Calculations on Au12Zn3Al in P4/mmm with DFT (r2SCAN) yield a real relative permittivity (n² − k²) at 633 nm of -8.1 and an absorptive part ε2 of the complex permittivity for 633 nm light of 6.8. With r2SCAN+SOC, we obtain for C24H23NO5S in P1, triclinic a valence-band spin splitting Δv of 0.00 meV and a spin-orbit-induced spin splitting in the conduction band of 0.00 meV. With DFT (r2SCAN), we obtain for Ba2Ca(PO4)2 in C2/m, monoclinic a shortest P–O bond length of 1.54 Å, a shortest Ca–O bond length of 2.24 Å and a shortest Ba–O bond length of 2.75 Å. Calculations on AgAuTe2Se2 in P2/c with r2SCAN+rVV10 yield a calculated band gap Eg of 0.00 eV. With DFT (r2SCAN), we obtain for Eu2Os2Si2B in C2/m a Bader partial charge averaged over Eu sites of 1.41 e, a Bader partial charge averaged over Os sites of -1.45 e, a Bader partial charge averaged over Si sites of 0.18 e and a Bader partial charge averaged over B sites of -0.28 e. With r2SCAN+rVV10, we obtain for K3BeZr6Cl15 in C2/c, monoclinic a Bader partial charge averaged over K sites of 0.89 e, a Bader partial charge averaged over Be sites of -1.31 e, a Bader partial charge averaged over Zr sites of 1.64 e and a Bader partial charge averaged over Cl sites of -0.75 e. Calculations on Ca4Te3I2 in C2/m, monoclinic with hybrid DFT (HSE06) yield a calculated band gap Eg of 2.85 eV. With DFT (r2SCAN), we obtain for CaP in P-62m a Bader partial charge averaged over Ca sites of 1.42 e and a Bader partial charge averaged over P sites of -1.42 e. With r2SCAN shifted to the HSE06 gap, we obtain for NaSrCmWO6 in F-43m, cubic a direct absorption edge (α = 10 μm⁻¹) of 4.57 eV, an α_dir(589 nm) of 0.00 per μm and an ideal PCE at 0.5 μm absorber thickness (direct transitions only) of 0.0 %. Calculations on Sr2Ir3AuGa4 in P-4m2, tetragonal with DFT (r2SCAN) yield a stiffness matrix element C11 of 149 GPa, a stiffness matrix element C12 of 67.7 GPa, a stiffness matrix element C13 of 109 GPa, a stiffness matrix element C33 of 162 GPa, a stiffness matrix element C44 of 42.3 GPa and a stiffness matrix element C66 of 11.3 GPa. With DFT (r2SCAN), we obtain for YScCr2Si2C in Cm, monoclinic an EFG tensor eigenvalue Vzz for Y of 0.92 ×10²¹ V/m², an EFG asymmetry parameter η at the Y site of 0.66, an EFG tensor eigenvalue Vzz for Sc of -0.85 ×10²¹ V/m², an EFG asymmetry parameter η at the Sc site of 0.90, a magnitude of the Sc quadrupole coupling constant of 4.51 MHz and a highest-frequency Sc NQR line of 0.883 MHz. Calculations on Sc6Ga2CO in P4/mmm with DFT (r2SCAN) yield a formation energy from the elements of -1.23 eV/atom.